Simulation summary

formula & system & theory & remark & result \\
\hline
amorphous SiO2 bearing 4.1 OH groups per square nanometer & O atom (in a molecule with no bond to the surface; bonded to C and Si; one of 4 alike) of intact adsorbed Si(OEt)4, coverage 0.69 per nm² & PBEsol ΔSCF on r2SCAN+rVV10 geometries & not checked against measurements; one small patch, and a learned potential made the glass; the surface is metastable, as it has a lower form & O 1s binding energy minus that of O attached to C and Si in gas-phase Si(OC2H5)4 0.32 eV \\
an isolated pair of neutral Mg and Hg atoms & lowest electronic state found, relative to the separate atoms & scalar-relativistic MP2 & not checked against measurements & interaction potential at an internuclear distance of 0.6 Å 804.1 eV; interaction potential at an internuclear distance of 0.7 Å 479.7 eV; interaction potential at an internuclear distance of 0.8 Å 301.6 eV; interaction potential at an internuclear distance of 0.9 Å 195.5 eV; interaction potential at an internuclear distance of 1 Å 127.3 eV; interaction potential at an internuclear distance of 1.1 Å 83.55 eV \\
reaction Ru(acac)3* + H* → Ru(acac)2* + Hacac* on Ru(10-15) & Hacac: acetylacetone (enol), acac: acetylacetonate & harmonic transition-state theory on r2SCAN+rVV10//rev-vdW-DF2 & the same calculation in rev-vdW-DF2 missed its lab check on barriers; a lower path, on which other bonds change too, may exist; the barrier may be far too high, as the path may not begin at the reactant's lowest pose; only an estimate, as no saddle converged & base-10 logarithm of the per-site forward rate constant in s⁻¹ at 200 °C and unit coverages -6.8; base-10 logarithm of the per-site forward rate constant in s⁻¹ at 300 °C and unit coverages -3.3; base-10 logarithm of the per-site forward rate constant in s⁻¹ at 400 °C and unit coverages -0.9; log10(k_rev/s⁻¹) at 300 °C, per site at unit coverages -12.0 \\
amorphous InGaZnO4 & O atom (bonded to 1 In and 2 Ga; to 1 In, 1 Ga and 1 Zn without the defect; 3.94 Å from the defect) at interstitial H (charge -1; as a hydroxyl; nearest metals Ga at 2.4 Å, Zn at 2.7 Å, In at 2.7 Å, Ga at 2.9 Å and Ga at 3.0 Å) & r²SCAN & not checked against measurements; a learned potential made the glass; metals trap two of the electrons, and in HSE06 such forms are almost never as stable as charge +1; includes a lasting rearrangement of the glass; without the cell's charged background, about 0.2 eV higher per unit of positive charge; with the core hole its sign may differ & initial-state O 1s core-level binding energy shift relative to the O average in the defect-free film 0.26 eV; initial-state O 1s core-level binding energy shift relative to the same atom in the defect-free structure 0.44 eV \\